Calculated properties

crystal	system	theory	remark	result
HfO₂ (amorphous, bare surface)	reaction [C6H6N]* + Ru(tmm)(CO)3 → [C6H6N]Ru(tmm)(CO)2* + CO (Ru(tmm)(CO)3 = tricarbonyl(trimethylenemethane)ruthenium) at a full inhibitor layer of aniline (bound by aniline → C6H6N* + H*; 1.7 per nm²), less one molecule per cell,, 1.19 nm² cell	ωB97M-V//r2SCAN+rVV10	not checked against measurements; an unconfirmed saddle; one patch of a glass that a learned potential made; the reference layer relaxed to a lower form	apparent activation energy relative to the separated reactants 0.46 eV; activation energy E_a referenced to the adsorbed state 1.59 eV
amorphous SiO₂ with 4.1×10¹⁴ OH/cm²	reaction Si(OH)(OtBu)3 → C12H27O4Si* + H* (by O-H scission; Si(OH)(OtBu)3 = tris(tert-butoxy)(hydroxy)silane) at a full inhibitor layer of (dimethylamino)trimethylsilane (bound by SiMe3(NMe2) + H* → SiC3H9* + C2H7N; 2.8 per nm²), less one molecule per cell,, 1.45 nm² cell	r2SCAN+rVV10	one patch of a glass that a learned potential made; the slab has a lower form	transition-state Bader charge of the reacting Si atom 3.35 e; transition-state Bader charge of the reacting H atom 0.65 e